{"compound": "Cd substituting for Al at the Σ7 (321)[-111] symmetric tilt grain boundary in fcc Al", "system": "1 Cd per 0.30 nm² of GB, tension ⊥ GB, 0 K, fixed lateral cell, 52-site bicrystal, min. lateral size 4.9 Å, GB–GB distance 14 Å, ε = 0 at the clean bicrystal's length", "method": "r²SCAN", "remark": "not fully relaxed", "radius of the largest void, to the nearest nucleus (at 24% strain) [Å]": 3.0, "largest lateral slip between neighbouring atoms (at 24% strain) [Å]": 2.9}
{"compound": "clean InP(110)", "system": "recoil ejection of In from the surface, In recoil of 6.631 eV, one trajectory, polar 25° from the outward normal, azimuth random among open directions, In 0.64 Å below the topmost atom with 3 bonds to surface P atoms, 1.47 nm² cell, 0 K", "method": "r2SCAN molecular dynamics", "kinetic energy of the In along the normal (at 162.27 fs) [eV]": 1.34, "kinetic energy of the In along the normal (at 199.83 fs) [eV]": 0.92, "kinetic energy of the In along the normal (at 245.75 fs) [eV]": 0.64}